crystal  system  method  remark  result
CaTiO3 (perovskite, 8 f.u.) with Na-for-Ca substitution (×2) and O vacancy (×1)  most stable configuration found, fully relaxed, P1 symmetry, pseudocubic a ≤ b ≤ c  DFT (PBEsol)  not checked against measurements; the perovskite cell's tilts and polarity may come from its cation order; includes local shifts around the defects  mean polar displacement Δ_Ti along a 0.036 Å; average Ti polar off-centering along b 0.091 Å; mean Ti polar displacement along the c axis 0.012 Å
a (111) superlattice of perovskite SrTiO3 and BaZrO3  2 and 2 cation planes in turn, stress-free, space group P1, pseudocubic axes a ≤ b ≤ c  DFT-LDA  not checked against measurements; functionals disagree on how polar it is; omits the quantum motion that keeps real SrTiO3 non-polar  mean polar displacement Δ_Ti along a 0.017 Å; average Ti polar off-centering along b 0.000 Å; mean Ti polar displacement along the c axis 0.005 Å
rutile TiO2 with 1 Gd for Ti and 1 interstitial H in 16 formula units  lowest arrangement found, stress-free, space group P1, the ideal rutile cell's axes a ≤ b  DFT-LDA  not checked against measurements; the rutile cell can't hold a distortion that may lower it; undoped rutile TiO2 comes out much too soft; includes local shifts around the defects  mean polar displacement Δ_Ti along a 0.008 Å; average Ti polar off-centering along b 0.023 Å; mean Ti polar displacement along the c axis 0.020 Å
anatase-phase TiO2 in which 1 Ga and 1 V replace Ti atoms in a cell of 16 formula units  space group P1, fully optimized lattice, most stable atomic arrangement found, axes referred to ideal anatase with a ≤ b  DFT-LDA  not checked against measurements; includes local shifts around the defects  mean polar displacement Δ_Ti along a 0.005 Å; average Ti polar off-centering along b 0.004 Å; mean Ti polar displacement along the c axis 0.000 Å
TiO2 in the rutile structure with P on 1 of the Ti sites and N on 1 of the O sites in 16 formula units  most stable ordering identified (Cm), optimized at zero stress, undistorted rutile axes labeled so that a ≤ b  DFT (PBEsol)  not checked against measurements; the rutile cell is partly reconstructed; the rutile cell can't hold a distortion that may lower it; undoped rutile TiO2 comes out much too soft; includes local shifts around the defects  mean polar displacement Δ_Ti along a 0.005 Å; average Ti polar off-centering along b 0.042 Å; mean Ti polar displacement along the c axis 0.000 Å
anatase TiO2 supercell of 16 formula units with 3 P and 1 Li substituting for Ti  space group P1, fully optimized lattice, most stable atomic arrangement found, axes referred to ideal anatase with a ≤ b  DFT-LDA  not checked against measurements; includes local shifts around the defects  mean polar displacement Δ_Ti along a 0.022 Å; average Ti polar off-centering along b 0.009 Å; mean Ti polar displacement along the c axis 0.040 Å; formal-charge ionic polarization 9.6 μC cm⁻²
rutile TiO2 with 1 Sc for Ti and 1 interstitial Li in 16 formula units  lowest arrangement found, stress-free, space group P1, the ideal rutile cell's axes a ≤ b  DFT-LDA  not checked against measurements; the rutile cell can't hold a distortion that may lower it; undoped rutile TiO2 comes out much too soft; includes local shifts around the defects  mean polar displacement Δ_Ti along a 0.006 Å; average Ti polar off-centering along b 0.010 Å; mean Ti polar displacement along the c axis 0.010 Å; formal-charge ionic polarization 2.1 μC cm⁻²
anatase TiO2 with 1 C for Ti in 16 formula units  stress-free, space group P1, the ideal anatase cell's axes a ≤ b  r²SCAN+rVV10  not checked against measurements; includes local shifts around the defects  mean polar displacement Δ_Ti along a 0.009 Å; average Ti polar off-centering along b 0.011 Å; mean Ti polar displacement along the c axis 0.012 Å